First-principles data

r2SCAN predicts that the Nb_{Al} defect in D0c Pt₃Al (Nb doping level: 25%) (remark: doubtful: the cell's symmetry or starting geometry may have kept it from a lower structure) has a unit-cell edge length a of 5.535 Å, a c-axis lattice parameter of 7.815 Å, an average bond length at the dopant site (12 nearest neighbors) of 2.762 Å and a change in cell volume per atom of 1.447 %.

PBEsol predicts that rhombohedral Ga₇AlP₄As₄ (R3m, #160) has a c13 of 36.83 GPa, a c33 of 157.8 GPa, a c44 of 41.57 GPa, a VRH Poisson's ratio of 0.246 and a Vickers hardness (empirical model) of 7.111 GPa.

HSE06 gives cubic Ti₃AuH₃ (Pm-3n, #223) a D(E) averaged from about 0.4 eV below to about 0.4 eV above E_F of 0.228 states/eV per atom.

HSE06 gives orthorhombic Ti₂NbRuAl₄ (Pmmm, #47) a D(E) averaged from about 0.4 eV below to about 0.4 eV above E_F of 0.490 states/eV per atom.

LDA predicts that a neutral Pd vacancy (site 1 of 3) in Sr2Pd4GeAs3 (P-4m2) (30-atom cell, from the pure elements) (remark: doubtful: it includes the strain energy of another functional's geometry) has a defect formation enthalpy ΔH_f of 1.24 eV.

r2SCAN predicts that hexagonal Zr₃PdPtNiAl₃ (P-6, #174) has a crystallographic density D_x of 7.719 g/cc, a mean nearest-neighbour (NN) spacing of 2.637 Å, a unit-cell edge length a of 7.066 Å, a c-axis lattice parameter of 3.556 Å, a mean interatomic distance between platinum and its 9 nearest neighbouring atoms of 2.779 Å and a mean interatomic distance between palladium and its 9 nearest neighbouring atoms of 2.779 Å.

r2SCAN predicts that the neutral V_{Sn} defect in rhombohedral Au₂SnSb₂ (R-3m, #166) (35 atoms/cell) has a mean outward relaxation of the nearest neighbours around the defect of -0.679 Å and a maximum atomic displacement in the host lattice of 0.680 Å.

GW (G0W0@HSE06) gives the Pt_{Li} defect in hexagonal RbLiCrO₄ (P6₃, #173) (1 in every 6 substituted) a calculated width of the largest electronic gap close to E_F of 4.020 eV and a calculated gap between the highest occupied and lowest unoccupied levels of 4.020 eV.

HSE06+D3(BJ) predicts that the P_{Se} defect (site 4 of 4) in triclinic InGa₂TeSe₂ (P1, #1) (1 in every 12 substituted) has a calculated width of the largest electronic gap close to E_F of 0.840 eV and a calculated gap between the highest occupied and lowest unoccupied levels of 0.000 eV.

HSE06 gives the monoclinic LiAuS₂ (100) surface (C2/m, #12) (13.4 Å thick layer) an ionisation energy of 6.43 eV.

r2SCAN+SOC predicts that the neutral V_{Ca} defect in trigonal CaPtP (P-3m1, #164) (54 atoms/cell) has a D(E) averaged from about 0.4 eV below to about 0.4 eV above E_F of 0.440 states/eV per atom.

r2SCAN+rVV10 predicts that the trigonal CsFeGaF₆ (11-20) surface (P312, #149) (10.8 Å thick layer) has an ionisation energy of 4.30 eV.

HSE06 predicts that the tetragonal CaNi₂Ga₂ (100) surface (P4/nmm, #129) (4.1 Å thick layer) (remark: doubtful: it includes the strain energy of another functional's geometry) has a surface formation energy of 0.99 J m-2.

r2SCAN predicts that rhombohedral Cs₄KH₅ (R-3m, #166) (remark: doubtful) has a CBM effective mass of 0.50 m_e.

PET-OMAD-S (machine-learned potential) predicts that the tetragonal CaHfV₂O₈ (100) surface (I-4m2, #119) (7.0 Å thick layer) has a surface formation energy of 0.44 J m-2.

vdW-DF2 gives rhombohedral YMn₂Si (R3m, #160) a D(E) averaged from about 0.2 eV below to about 0.2 eV above E_F of 0.793 states/eV per atom and a mean carrier speed at the Fermi energy of 2.474 10⁵ m/s.

MACE-MPA-0 (machine-learned potential) gives monoclinic BaSrInGaO₅ (Cm, #8) a formation energy from the elements of -2.36 eV atom⁻¹.

HSE06 gives Ag substituting for Mo in TaNbMoCr (F-43m) (1 in 8) a D(E) averaged from about 0.4 eV below to about 0.4 eV above E_F of 0.700 states/eV per atom.

LDA gives the Si_{Ga} defect (site 3 of 3) in orthorhombic Ga₅Al₂As₇ (Imm2, #44) (1 in every 10 substituted) (remark: doubtful: it includes the strain energy of another functional's geometry) a substitution energy E_sub of 1.35 eV.

r2SCAN gives Ti3Co4Zn (C2/m) a V/N of 12.7 Å^3/atom.

r2SCAN-L predicts that orthorhombic CuAl₆ (Fmmm, #69) has a D(E) averaged from about 0.4 eV below to about 0.4 eV above E_F of 0.341 states/eV per atom.

HSE06 gives tetragonal Tl₂PtCl₅Br (I4mm, #107) a unit-cell edge length a of 7.140 Å and a c-axis lattice parameter of 10.12 Å.

r2SCAN predicts that monoclinic In₇GaP₈ (Cm, #8) has a unit-cell edge length a of 27.13 Å, a b-axis length of 4.135 Å and a c-axis lattice parameter of 7.170 Å.

r2SCAN predicts that W substituting for Zr (15-fold site) in Zr3Pd2Zn7 (C2/m) (1 in 9) has a unit-cell edge length a of 8.901 Å, a b-axis length of 5.140 Å, a c-axis lattice parameter of 8.869 Å, an average bond length at the dopant site (15 nearest neighbors) of 2.980 Å and a change in cell volume per atom of -1.366 %.

HSE06 gives the tetragonal Nb₅Se₄ (110) surface (I4/m, #87) (13.9 Å thick layer) a WF of 3.75 eV.

MACE-MPA-0 (machine-learned potential) gives Ca2Pb2TeS3 (I4/mmm) a V/N of 27.8 Å^3/atom.

HSE12s predicts that Ru2CoAl3 (I4/mmm) has a D(E) averaged from about 0.4 eV below to about 0.4 eV above E_F of 0.346 states/eV per atom.

r2SCAN gives the neutral V_{Ga} defect (site 3 of 3) in tetragonal Y₂Ir₃CoGa₄ (P-4m2, #115) (30 atoms/cell) a D(E) averaged from about 0.4 eV below to about 0.4 eV above E_F of 0.534 states/eV per atom.

HSE06 gives the Sr_{La} defect in rhombohedral Mg₉LaY₂ (R-3m, #166) (1 in every 4 substituted) a D(E) averaged from about 0.4 eV below to about 0.4 eV above E_F of 0.682 states/eV per atom.

r2SCAN predicts that orthorhombic InBiO₄ (Cmmm, #65) has a unit-cell edge length a of 6.795 Å, a b-axis length of 7.052 Å, a c-axis lattice parameter of 3.347 Å, a crystallographic density D_x of 8.031 g/cc, a mean nearest-neighbour (NN) spacing of 2.102 Å and a shortest nearest-neighbor distance of 2.059 Å.

r2SCAN+D3(BJ) predicts that hexagonal Sb2Te (P-3m1) has a D(E) averaged from about 0.4 eV below to about 0.4 eV above E_F of 0.161 states/eV per atom.

r2SCAN gives monoclinic Lu₂Cu₂Co₂AsP₃ (C2, #5) a crystallographic density D_x of 8.905 g/cc, a mean nearest-neighbour (NN) spacing of 2.393 Å, a unit-cell edge length a of 5.417 Å, a b-axis length of 9.604 Å, a c-axis lattice parameter of 5.468 Å and a β angle of the conventional unit cell of 90.51 degrees.